Simulation summary

DD-PBE0 on HSE06 geometries run on monoclinic HfO2 (P21/c), nearest-neighbor S_O–Zr_Hf pair, charge -1, spin 1/2, on the O site with 3 Hf at a mean 2.08 Å, about C1 symmetry, nucleus: Hf with 7 O at 2.05 to 2.26 Å, 5.6 Å from the atom with the most spin (remark: hardly checked against measurements for such a metal; the isotropic part lacks core polarization) finished: ¹⁷⁷Hf isotropic hyperfine parameter a_iso = 6.81 MHz, dipolar ¹⁷⁷Hf hyperfine coupling constant T (A∥ = a_iso + 2T) = -0.17 MHz
rev-vdW-DF2 run on bare rutile SnO2(110), ordered monolayer of the phosphonic acid C4H11O3P (R-PO(OH)2 → RPO3H* + H*, R = butyl, H* on a surface anion), 2.33 × 10¹⁴ molecules/cm², 1 per cell (remark: sensitive to the slab's thickness; protons moved, so the layer isn't quite the equation's product) finished: total number of gauche linkages in the tails = 0 per cell, mean molecule–substrate bond count = 2 per molecule, average length of the bonds between the molecule's oxygen and surface tin = 2.08 Å